{"formula": "LiAgO", "sg": "F-43m", "xc": "MS2", "ΔEf [eV per atom]": -0.57}
{"formula": "Y6ZnInC2", "sg": "P4/mmm", "xc": "DFT (PBEsol)", "ΔEf [eV per atom]": -0.42}
{"formula": "cubic AlLaO3", "experiment": "La2Al2O6 (R-3c): formation enthalpy -3588 kJ/mol (298 K)", "xc": "DFT (LDA)", "ΔEf [eV per atom]": -3.70}
{"formula": "VCoRb4O6", "sg": "Amm2", "xc": "PBE+U", "ΔEf [eV per atom]": -1.92}